HSE06 hybrid DFT gives NaMnAs (P4/nmm) a computed direct band gap of 1.901 eV and a maximum atom-resolved spin moment of 4.097 μB. Experimentally, it has an ordered moment of 4.01 μB (PbFCl type, for Mn, extrapolated to 0 K).

DFT-LDA predicts that ZnInAlO4 (Imma) (remark: doubtful) has a directionally averaged hole effective mass (harmonic mean) of 1.505 m_0.